DFT results

At the HSE06 hybrid DFT level, BaCuSO in Pmmm ([001] axis strained uniaxially by +1.5%) shows a calculated band-gap energy of 0.00 eV.
At the r2SCAN meta-GGA level, TaMnCoAl in F-43m (+2.4% biaxial strain in the (110) plane) shows a calculated band-gap energy of 0.25 eV.
According to HSE06 hybrid DFT, Ta2Ag3 in I4/mmm has a calculated band-gap energy of 0.00 eV.
Experiment gives unstrained AgGaTe2 (chalcopyrite, I-42d) a band gap of 1.32 eV (direct). According to HSE06 hybrid DFT, chalcopyrite silver gallium telluride ([110] axis strained uniaxially by -1%) has a calculated band-gap energy of 1.20 eV.